DFT results

## NbSi2 thermal ALD with alternating Nb(CH3)3Cl2 and Si2H6 pulses, Nb(CH3)3Cl2 first, on Si-terminated NbSi2(10-12), doses: 10 Pa for 2 s then 100 Pa for 10 s, with 5 s purges
a mean-field microkinetic model on r2SCAN+rVV10//rev-vdW-DF2 (worse than guessing on published processes) results
remark: this model missed its lab check; the model has no sink for the precursor's carbon, so any that stays limits growth; some by-products' volatility is assumed; saturation is unsure, as dense layers rebuild the surface; no growth of NbSi2, with solid SiC favoured; that may be false, as this functional puts deposition too far uphill
net Nb growth per cycle (100 °C): 0.00 atoms/nm²
net Si growth per cycle (100 °C): 0.00 atoms/nm²